Simulation summary

compound  system  functional  remark  result
hydroxylated α-Al2O3(0001), with 5.1 terminal OH and 5.1 bridging OH per nm²  N atom (in C2H8N, which has no bond to the surface; bonded to 2 H and 2 C; donating 2 H bonds to O) of reacted HNMe2 (turned into C2H8N (with H from the slab, with no bond to the surface)), coverage 0.73 per nm²  PBEsol ΔSCF on r2SCAN+rVV10 geometries  not checked against measurements; other products may be lower  core-level N 1s binding-energy shift (relative to N bonded to H and 2 C in gaseous HNMe2) 2.45 eV
amorphous mixed oxide of indium, gallium and zinc in the atomic proportions 5:1:3  In atom (bonded to 6 O; 3.72 Å from the defect) at an O vacancy (charge +2; the missing O was bonded to 3 In and 1 Zn; nearest metals Zn at 2.1 Å, In at 2.5 Å, In at 2.6 Å, In at 2.8 Å and Zn at 3.1 Å)  LAK on r2SCAN geometries  such values missed their lab check, which had only other elements; a learned potential made the glass; includes a lasting rearrangement of the glass  quadrupole coupling C_Q of ¹¹⁵In -240 MHz
C diffusion along the Σ3 (110) twist grain boundary in bcc Mo  -  RPBE  the same calculation in r2SCAN missed its lab check  segregation energy from its most stable site in bulk Mo (negative if bound) -1.17 eV
clean Co(0001) surface  C atom (in C2H5; bonded to 2 H and C, and to 3 Co of the surface) of the adsorbed product of the step ZnEt2 → ZnEt* + Et*, θ = 1.19 nm⁻²  r2SCAN+rVV10  the product may have lower forms  shortest bond length C-H 1.11 Å; longest bond length C-H 1.12 Å; bond length C-C 1.53 Å; shortest bond length C-Co (to the surface) 2.17 Å; longest bond length C-Co (to the surface) 2.19 Å; height above the adsorbate-free surface's top heavy atom 1.7 Å